Calculated properties

ωB97M-V/SMD//B3LYP-D4 predicts that Si-Cl bond cleavage in Si(SiH$_{3}$)$_{3}$-Cl (cluster model of halogen-etched Si) by aqueous HF$_{2}$⁻ (with 2 extra explicit water molecules and 1 M etchant, via an associative route) (remark: this method missed its lab check; no saddle was found, so a constrained structure stands in for it) has an electronic energy of the second transition state relative to the separated reactants (Si-Cl breaks) of -72.8 kJ/mol. harmonic transition-state theory on r2SCAN+rVV10//rev-vdW-DF2 gives the reaction Al(CH3CH(CH2)CH3)(dmap)* → Al(CH3CH(CH2)CH3)* + dmap* on Al/Cu-terminated θ-CuAl2(101) (dmap: 1-dimethylamino-2-propoxide) (remark: the same calculation in rev-vdW-DF2 missed its lab check on barriers) a log10 of the forward rate constant in s⁻¹ (200 °C) of -1.3, a log10 of the forward rate constant in s⁻¹ (300 °C) of 1.3, a log10 of the forward rate constant in s⁻¹ (400 °C) of 3.2 and a log10 of the backward rate constant in s⁻¹ (300 °C, per site at unit coverages) of 5.5. LAK on r2SCAN geometries gives an O atom (bonded to 2 Ga and 1 Zn; 3.13 Å from the defect) at an O vacancy (charge +2; the missing O was bonded to 2 Ga and 1 Zn; nearest metals Ga at 2.1 Å, Zn at 2.1 Å, Ga at 2.5 Å, Zn at 2.8 Å and Ga at 3.1 Å) in Ga-Zn-O in the amorphous phase (Ga:Zn at. ratio 2:1) (remark: such values missed their lab check; a learned potential made the glass; includes a lasting rearrangement of the glass) a quadrupole coupling C_Q of ¹⁷O of 4.82 MHz. rev-vdW-DF2//r2SCAN+rVV10 gives the reaction La* + 3 F* + 3 Hacnac(g) → La vacancy + La(acnac)3(g) + 3 HF(g) (acnac = 4-iminopent-2-en-2-olate) at a top La atom (originally bonded to 9 F) on LaF$_{3}$(0001) facet (periodic surface cell, 1.33 nm² in area) (remark: r2SCAN+rVV10 missed its lab check on which materials etch) an overall reaction energy per atom removed of 5.99 eV. CCSD(T)//ωB97X-D3(BJ) predicts that the gas-phase dissociative electron attachment e⁻ + AlMe2(OPh) → AlMe(OPh) + CH3⁻ (remark: not checked against measurements) has a thermochemical threshold energy at 0 K of 3.51 eV. B2GP-PLYP-D3(BJ)//ωB97X-D3(BJ) gives gaseous NbF5(NMe3) (name: pentafluoro(trimethylamine)niobium) (remark: not checked against measurements) a vertical ionization energy of 11.15 eV, an adiabatic ionization energy (the cation is in loosely held pieces) of 8.79 eV, a vertical electron affinity of 0.56 eV, an adiabatic electron affinity of 1.33 eV and an anion vertical detachment energy of 1.92 eV. GGA-PBEsol gives the band of the torsion of CH3 bonded to three Ru (one mode per cell) at the reacting site after the step AlMe2(OiPr) → AlMe(OiPr)* + Me* on clean Ru(0001) surface (computational cell 1.0 nm² in area) (remark: such values missed their lab check in r2SCAN+rVV10; the product may have lower forms) a harmonic wavenumber of 495 cm-1. r2SCAN with half a core hole predicts that an O atom (neighbours Ga at 1.82 Å (which has 4 O), Zn at 2.04 Å (5 O), In at 2.11 Å (6 O)) in amorphous phase of In-Ga-Zn-O with 1:3:2 cation stoichiometry (no defects, quench #5, broadening = 1 eV, energy calibrated to expt. ZnO peak) (remark: such values missed their lab check; a learned potential made the glass) has an onset of the O K-edge absorption (where the cross-section reaches 0.25 Mb) of 531.88 eV, a centroid of the O K-edge absorption (over 528 to 548 eV) of 538.91 eV, a peak energy of the O K-edge absorption (1st of 4 peaks) of 533.9 eV, a peak energy of the O K-edge absorption (2nd of 4 peaks) of 536.9 eV, a peak energy of the O K-edge absorption (3rd of 4 peaks) of 543.8 eV and a peak energy of the O K-edge absorption (4th of 4 peaks) of 546.8 eV. r2SCAN+rVV10 gives HfO$_{2}$ + 9.38 at.% Ga + 9.38 at.% P (cation basis), orthorhombic Pbca, antipolar (no applied stress, one SQS realization with cell contents Hf$_{26}$Ga$_{3}$P$_{3}$O$_{64}$) a volume per cation site of 32.76 Å³. ωB97X-D3(BJ) predicts that gaseous MoCl4(thf)2 (name: tetrachlorobis(tetrahydrofuran)molybdenum) has a Mo-Cl distance (center to ligand) of 2.349 Å, a Mo-O distance (center to ligand) of 2.050 Å, a smallest Cl-Mo-Cl angle of 89 degrees, a largest Cl-Mo-Cl angle of 180 degrees, a Cl-Mo-O angle of 90 degrees and a O-Mo-O angle of 180 degrees. HSE06 on r2SCAN geometries gives an H atom (neighbours In at 1.94 Å (which has 5 O), In at 2.08 Å (4 O); nearest O at 2.59 and 2.65 Å) at an O vacancy holding one H (charge 0; as H on metal; the missing O was bonded to 3 In; nearest metals In at 2.0 Å, In at 2.1 Å, Ga at 2.4 Å, In at 2.6 Å and Ga at 3.1 Å) in amorphous phase of In-Ga-Zn-O with 2:3:1 cation stoichiometry (remark: not checked against measurements; a learned potential made the glass; it may ionize in a larger cell; this form is never the stable one in HSE06) an isotropic ¹H hyperfine coupling of 40 MHz, a principal ¹H hyperfine value (smallest in size) of 33.8 MHz, a principal ¹H hyperfine value (middle in size) of 34.8 MHz and a principal ¹H hyperfine value (largest in size) of 51.4 MHz. r2SCAN on HSE06 geometries gives the C–C complex (CN–CN) in h-BN (at the measured lattice, charge +1, spin 1/2, about C2v symmetry, nucleus: B with 1 N at 1.42 Å and 2 C at 1.51 Å, 1.51 Å from the atom with the most spin) a quadrupole coupling eQVzz/h of ¹¹B of 4.36 MHz and a net spin on the atom (in its Voronoi cell) of 0.043 electrons. PBEsol on HSE06 geometries predicts that the Cl–C complex (ClC–CSi) in 4H-SiC (4H polytype, charge +2, spin 1/2, on the hexagonal site of Si and the quasi-cubic site of C, about Cs symmetry, nucleus: Si with 4 C at 1.88 to 1.94 Å, 3.06 Å from the atom with the most spin, mean of 2 alike) has a net spin on the atom (in its Voronoi cell) of 0.021 electrons. PBE0-D3(BJ)/SMD//B3LYP-D4 gives Si–Si scission by aqueous NH$_{4}$⁺/HF$_{2}$⁻ in SiH(SiH$_{3}$)(OH)-SiH$_{3}$ (Si cluster model) (with 3 extra water molecules treated explicitly, 1 mol L⁻¹ preassembled etchant, via an associative pathway) (remark: this method missed its lab check) a Gibbs energy barrier at 25 °C (largest rise from the reactants or any minimum reached first) of 82.8 kJ/mol and a log10 of the Eyring rate per bond in s⁻¹ (25 °C, 1 mol/L of preassociated etchant) of -1.7. r2SCAN + harmonic transition-state theory predicts that a near-interface Si dangling bond backed by three O, SiO$_{2}$ on Si$_{0.5}$Ge$_{0.5}$(001) strained to Si (3.6 Å into the amorphous SiO2 from interface 2, total charge 0, reaction: Si-Cl + H2O → Si-OH + HCl) (remark: one path at one site in one model; only H's modes are counted, with one too many at the saddle; no tunnelling; not checked against measurements) has a kinetic isotope effect on the reverse rate, hydrogen over deuterium (at 125 °C) of 0.4 and a kinetic isotope effect on the reverse rate, hydrogen over deuterium (at 400 °C) of 0.6. r2SCAN+rVV10 predicts that perovskite-structured RbNbO$_{3}$ (stress-free, space group Amm2, pseudocubic axes a ≤ b ≤ c) (remark: not checked against measurements; the perovskite cell is probably only metastable; the soft mode is very sensitive to the pseudopotentials; the cell is polar, so this may be a frozen ferroelectric's response; one mode may be slightly unstable) has an ionic polarization from formal charges of 31.6 μC/cm².